BiK2LiBr6 (R3, rhombohedral) / PBEsol / elastic constant C13: 12.44 GPa / elastic constant C33: 18.71 GPa / elastic constant C44: 5.36 GPa / VRH Poisson's ratio: 0.363 / polycrystalline longitudinal elastic wave velocity vl: 2.465 km/s / aggregate shear-wave velocity VS: 1.142 km/s
A15 Nb3Si (Pm-3n), -0.5% uniaxial strain along [110] / MS-PBEl / computed band gap: 0.00 eV [measured: unstrained Nb3Si (A15, Pm-3n): band gap = 0 eV (a metal, no gap)]
PbAgBr3 (Pm, monoclinic), +1.2% (001) biaxial strain / r2SCAN+rVV10 / computed minimum direct band gap: 2.626 eV
strontium monotelluride (R3m, rhombohedral) / PBEsol on HSE06 bands + spin-orbit coupling / isotropic average of the electron mobility at T = 300 K: 38.17 cm²/Vs / basal-plane electron mobility at 300 K: 43.48 cm²/Vs / electron mobility along the c axis at 300 K: 27.57 cm²/Vs / p-type carrier mobility at 300 K (orientational average): 31.65 cm²/Vs / basal-plane hole mobility at 300 K: 28.99 cm²/Vs / μh (∥ c, 300 K): 36.98 cm²/Vs
Al3BN2P2 (P3m1, trigonal) / HISS (remark: doubtful) / computed band gap: 0.48 eV
Sr2AsCl (R-3m, rhombohedral) / BEEF-vdW / hole conductivity effective mass (directional harmonic mean): 0.690 m_0 / G_Hill: 16.69 GPa / Young's modulus (Voigt–Reuss–Hill average): 41.58 GPa / elastic constant C11: 58.55 GPa / elastic constant C12: 17.77 GPa
Mo3Rh2Pt (P-6m2) / HSE06 / B0: 298 GPa
spinel cadmium indium oxide (Fd-3m, cubic) / PET-OMat-S (machine-learned potential) (remark: without LO-TO splitting) / highest-frequency Γ mode without LO–TO splitting: 563 cm-1
SnIn3 (Pm-3m, cubic) / BEEF-vdW (remark: doubtful) / electronic density of states near the Fermi level (within about 0.2 eV): 0.425 states/eV per atom
Pt2FeMg (P4/mmm, tetragonal), -0.5% (001) biaxial strain / r2SCAN / lattice constant a: 2.838 Å / c-axis lattice parameter: 7.270 Å / D_calc: 13.33 g/cm^3 / nearest-neighbor distance averaged over all atoms: 2.681 Å / distance from magnesium to the closest atom in its first coordination shell: 2.763 Å / distance from magnesium to the furthest atom in its first coordination sphere: 2.838 Å
Sr2BN2Cl (R-3m, rhombohedral), lattice parameters set to Sr2BN2Br values / HSE06 / computed band gap: 3.35 eV
Mg2AgAlSe4 (I-42m), +0.8% biaxial strain in the (001) plane / HISS / computed band gap: 3.30 eV